Simulation summary

- 2×1-reconstructed Si(100) slab with both atoms of every dimer singly H-terminated, F atom (in FN; bonded to N) of reacted NF3 (split into FN (on Si) and 2 × F (on Si)), at a coverage of 0.85/nm²: HSE06 ΔSCF on r²SCAN+rVV10 geometries (remark: other products may be lower; less sure, as electrons probably drifted into a level that the hole pulls down) core-level F 1s binding energy (from the vacuum level of the adsorbate-free surface, calibrated to one measured line) 689.83 eV
- the gas-phase addition MoOCl3 + BH3 → MoH(BH2O)Cl3: ωB97X-D3(BJ) Hirshfeld charge on the Mo in the first reactant 0.76 e, B-H distance (reacting bond in the second reactant) 1.20 Å, B-H Mayer bond order (reacting bond in the second reactant) 0.98, Hirshfeld charge on the B in the second reactant 0.18 e
- gaseous NiH⁺, triplet, cation of: nickel monohydride: r²SCAN-D4//ωB97X-D3(BJ) (remark: the singlet is spin-contaminated, so the true gap may differ much) electronic energy of the singlet relative to the triplet 0.57 eV
- antipolar Pbca HfO2 (201) slab in vacuum (8 cation layers), clean slab, indexed to a 10.0 × 5.2 × 5.0 Å bulk cell: r²SCAN+rVV10 (remark: not checked against measurements) mean cation Bader charge in cation layer 1 (counted from the surface, mean of both faces) 2.58 e, mean cation Bader charge in cation layer 2 (counted from the surface, mean of both faces) 2.65 e, mean cation Bader charge in cation layer 3 (counted from the surface, mean of both faces) 2.66 e, mean cation Bader charge in cation layer 4 (counted from the surface, mean of both faces) 2.66 e
- clean TiN (100) facet, reaction Si(nPr)Cl3 → Si(nPr)Cl2* + Cl* (Si(nPr)Cl3 = trichloro(propyl)silane), 1.16 nm² of surface per supercell: r²SCAN+rVV10 (remark: this method missed its lab check on barriers) activation barrier (from the adsorbed state) 0.16 eV, transition-state energy (relative to the separated reactants) -1.75 eV
- interstitial H in amorphous InGaZnO4 (cooled at 270 K/ps), 168-atom sample no. 6: r²SCAN (remark: a learned potential made the glass; not checked against measurements; the RPA puts such levels lower in energy) transition level below conduction band (+1/-1, between each charge's most stable site, counting only the hydride at -1) -1.13 eV, transition level below conduction band (+1/-1, between each charge's most stable site) -0.62 eV
- gas-phase reaction BMeF2 → BF2 + Me: CCSD(T)//PBE0-D3(BJ) (remark: not checked against measurements) bond dissociation enthalpy at 298 K 455.7 kJ/mol
- rutile TiO2 with 2 Si for Ti in 8 formula units, one quasi-random cell, stress-free, space group Cm, the ideal rutile cell's axes a ≤ b: r²SCAN+rVV10 (remark: not checked against measurements) lattice constant a 4.519 Å, lattice constant b 4.519 Å, lattice constant c 2.883 Å, volume per formula unit 29.42 Å³, largest deviation of a cell angle from 90° 1.4 degrees
- amorphous MoO3 slab with a surface OH density of 4.1 per nm², modeling the native oxide on molybdenum, tetrakis(dimethylamido)hafnium adsorbed on a full inhibitor layer of aniline (bound by aniline + OH* → C6H6N* + H2O; 2.7 per nm²), less one molecule per cell,, 1.46 nm² periodic slab, gas held at 10 Pa: transition-state theory on r²SCAN+rVV10 (remark: not checked against measurements; one patch of a glass that a learned potential made; with estimated vibrations) log10 of the equilibrium fractional coverage by the intact molecule, ignoring reactions (250 °C) -0.2
- a-SiO2 (4.1 Si-CH3/nm²), O atom (in a molecule with no bond to the surface; bonded to C and Si; one of 3 alike) of intact adsorbed SiPh(OMe)3, at a coverage of 0.69/nm²: HSE06 ΔSCF on r²SCAN+rVV10 geometries (remark: not checked against measurements; one small patch, and a learned potential made the glass) core-level O 1s binding-energy shift (relative to O bonded to C and Si in gaseous SiPh(OMe)3) -0.80 eV
- reaction Ru(chd)(CO)3* + O* → Ru(chd)(CO)2* + CO2* on Ru(0001), chd: 1,3-cyclohexadiene: r²SCAN+rVV10//rev-vdW-DF2 (remark: this method puts whole depositions too far uphill) reaction energy (each species adsorbed separately) 0.96 eV
- free-standing (110) slab of polar orthorhombic (Pca21) ZrO2 with 3 cation layers, polar along c, both faces bare: LDA on r²SCAN+rVV10 geometries (remark: not checked against measurements) energy of the crystal that it was cut from relative to the bulk monoclinic (P21/c) phase 40.1 meV per cation
- reaction AlH3Cl* + Cu* → AlH2Cl* + CuH* on Cu(111): optB88-vdW//rev-vdW-DF2 (remark: the same calculation in rev-vdW-DF2 missed its lab check; the saddle is only one stage's, and another may be higher; DFT didn't follow the whole path) activation barrier from the separately adsorbed reactants 0.29 eV
- antipolar orthorhombic (Pbca) ZrO2 with Si on 6.25% of the cation sites, clamped to the polar phase's (111) plane at 0% biaxial strain, in its own lowest orientation, one quasi-random Zr30Si2O64 cell: r²SCAN (remark: not checked against measurements) shortest edge of the pseudocubic cell 5.054 Å, middle edge of the pseudocubic cell 5.091 Å, longest edge of the pseudocubic cell 5.246 Å
- an antiparallel bilayer of GaSe-type AlS on H-MoTe2 midway between AbA BaaB and AbA CbbC stacking, sites lettered from the bottom, anions in capitals, strained to a common lattice: optB86b-vdW (remark: not checked against measurements) electrostatic potential step (vacuum above minus below) 52.6 mV
- YAG (Y3Al5O12) (space group Ia-3d), substitutional zirconium impurity at the yttrium site: r²SCAN Bader charge of the Zr atom (defect charge +1) 2.71 e, Bader charge of the Zr atom (defect charge 0) 2.25 e, Bader charge of the Zr atom (defect charge -1) 2.00 e
- gaseous MoCpCl, name: chloro(cyclopentadienyl)molybdenum: ωB97M-V//ωB97X-D3(BJ) (remark: the singlet is spin-contaminated, so the true gap is probably about twice this) electronic energy of the singlet relative to the triplet 0.23 eV
- gaseous SiMe2(NH2), name: amidodimethylsilicon: binary-encounter-Bethe (BEB) theory on Hartree-Fock orbitals with an ωB97M-V threshold (remark: not checked against measurements) peak total electron-impact ionization cross section 12.0 Å², electron energy at the peak of the ionization cross section 70 eV
- amorphous 2:1:1 indium-gallium-zinc oxide, O atom (of a hydroxyl; neighbours Zn at 2.10 Å (which has 4 O), In at 2.21 Å (5 O), In at 2.28 Å (5 O); H at 1.007 Å; 1.01 Å from the defect) at interstitial H (charge +1; as a hydroxyl; nearest metals Ga at 2.5 Å, Zn at 2.6 Å, In at 2.7 Å, Zn at 2.8 Å and In at 3.0 Å): LAK ΔSCF on r²SCAN geometries (remark: a learned potential made the glass; includes a lasting rearrangement of the glass; without the cell's charged background, about 0.2 eV higher per unit of positive charge) core-level O 1s binding-energy shift (relative to its element's mean in the defect-free film) 1.24 eV
- Sn-doped Σ13 (510)[001] symmetric tilt grain boundary in bcc Mo, 1 solute atom per 0.76 nm²: RPBE (remark: only its sign in r2SCAN was checked against measurements) Rice-Wang change in the work of separation per solute atom (negative if embrittling) (solute at its most stable site on either fracture surface) -1.64 eV
- B diffusion away from the bulk at the Al-terminated RuAl(100) surface, 1.4 B/nm², most stable site at 2.15–4.3 Å depth → most stable site at depth ≤ 2.15 Å: rev-vdW-DF2 (remark: not checked against measurements) overall barrier (without zero-point energy) 1.06 eV, zero-point correction to the barrier -0.04 eV, rate prefactor (300 °C) 1e+13 s⁻¹
- gaseous GeHI3, name: triiodogermane: CCSD(T)//ωB97X-D3(BJ) (remark: not checked against measurements) adiabatic ionization energy (the cation is rearranged) 9.19 eV, adiabatic electron affinity 2.06 eV
- amorphous In-Ga-Zn oxide (In:Ga:Zn = 3:1:1), O atom (of those within 4 Å) whose 1s level changes most at an O vacancy (charge +2): r²SCAN (remark: such values missed their lab check; a learned potential made the glass; some sites aren't minima in HSE06; some sites include a lasting rearrangement of the glass) size of the quadrupole coupling C_Q of ¹⁷O (mean over 16 sites) 3.92 MHz, size of the quadrupole coupling C_Q of ¹⁷O (lowest of 16 sites) 1.25 MHz, size of the quadrupole coupling C_Q of ¹⁷O (highest of 16 sites) 6.85 MHz, scatter (1σ) of the size of the quadrupole coupling C_Q of ¹⁷O (over 16 sites) 1.64 MHz, size of the quadrupole coupling C_Q of ¹⁷O (mean over the 3 sites where it's bonded to 2 In and 1 Ga) 5.62 MHz, size of the quadrupole coupling C_Q of ¹⁷O (mean over the 3 sites where it's bonded to 3 In) 5.69 MHz
- monoclinic (P21/c) Hf0.5Zr0.5O2 with Ga on 6.25% of the cation sites and F on 3.12% of the anion sites, stress-free, one quasi-random Hf15Zr15Ga2O62F2 cell: r²SCAN+rVV10 mean Bader charge of Ga 2.03 e, mean Bader charge of Hf 2.72 e, mean Bader charge of Zr 2.69 e, mean Bader charge of O -1.35 e, mean Bader charge of F -0.80 e
- reaction SiFClBr(g) + e⁻ → SiFCl⁻(g) + Br(g): B2GP-PLYP-D3(BJ)//ωB97X-D3(BJ) (remark: not checked against measurements) thermochemical threshold energy at 0 K 1.32 eV
- a-TiO2 slab with 4.1 surface OH per nm², reaction O-[C3H9Si]* + MoO2Cl2 → O-MoOCl2(O[C3H9Si])* at a full inhibitor layer of (dimethylamino)trimethylsilane (bound by SiMe3(NMe2) + H* → SiC3H9* + C2H7N; 3.4 per nm²), 1.46 nm² of surface per supercell: r²SCAN+rVV10 (remark: not checked against measurements; one patch of a glass that a learned potential made) transition-state energy (relative to the separated reactants) 0.72 eV, activation barrier (from the adsorbed state) 1.19 eV, reaction energy (from the separated reactants to the adsorbed products) -0.63 eV
- unsupported 6-cation-layer Hf0.5Zr0.5O2 (001) slab cleaved from the tetragonal P42/nmc phase, indexed with a = 3.6 Å, b = 3.6 Å, c = 5.2 Å, alternating Hf/Zr layers, coverage of 2 HF per 26 Å² surface cell on each side: r²SCAN+rVV10 (remark: not checked against measurements; it may have no barrier to the lower form; only metastable) effective coordination number in cation layer 1 (counted from the surface, mean of both faces) 6.6, effective coordination number in cation layer 2 (counted from the surface, mean of both faces) 7.0, effective coordination number in cation layer 3 (counted from the surface, mean of both faces) 7.1
- Ba-doped tetragonal (P42/nmc) ZrO2 with Ba on 3.12% of cation sites and compensating vacancies on 1.56% of O sites, +3% biaxial strain relative to the polar phase's (111) plane, lowest-energy orientation for this phase, one Zr31BaO63 SQS cell: DFT-LDA (remark: the same calculation in r2SCAN+rVV10 missed its lab check; the tetragonal cell is distorted, and is tetragonal only on average; linear only in small fields) mean static permittivity (at fixed strain) 27.8, static permittivity normal to the film (at fixed strain, with its fourfold axis at about 55° to the film's normal) 25.7, lowest principal static permittivity (at fixed strain) 21.6, middle principal static permittivity (at fixed strain) 26.0, highest principal static permittivity (at fixed strain) 35.7
- gaseous POCl2⁻, singlet, anion of: dichlorooxophosphorus: ωB97X-D3(BJ) P-O distance 1.481 Å, P-Cl distance (center to ligand) 2.228 Å, Cl-P-Cl angle 95 degrees, Cl-P-O angle 106 degrees
- reaction CH* → C* + H* on Si-terminated tetragonal MoSi2(112): harmonic transition-state theory on optB88-vdW//rev-vdW-DF2 (remark: the same calculation in rev-vdW-DF2 missed its lab check on barriers; the surface itself rearranges) log10 of the forward rate constant in s⁻¹ (200 °C) -5.6, log10 of the forward rate constant in s⁻¹ (300 °C) -2.3, log10 of the forward rate constant in s⁻¹ (400 °C) 0.0, log10 of the backward rate constant in s⁻¹ (300 °C, per site at unit coverages) 4.8
- the reaction Al(C2H5)3Cl* → Al(C2H5)3* + Cl* on Al/Co-terminated CoAl(110): r²SCAN+rVV10//rev-vdW-DF2 (remark: this method puts whole depositions too far uphill; the slab's lower magnetic state isn't used) reaction energy (each species adsorbed separately) -0.24 eV
- D1a WNi4: r²SCAN + Boltzmann transport with electron-phonon scattering (remark: this method missed its lab check on Hall coefficients for a constant mean free path) ordinary weak-field Hall coefficient at 295 K (negative if electron-like) (field along a) 2.07 ×10⁻¹⁰ m³/C, ordinary weak-field Hall coefficient at 295 K (negative if electron-like) (field along c) 0.796 ×10⁻¹⁰ m³/C, ordinary weak-field Hall coefficient at 295 K (negative if electron-like) (averaged over directions) 1.65 ×10⁻¹⁰ m³/C, phonon-limited Hall mobility at 295 K (from the means over directions) 6.4 cm²/(V s)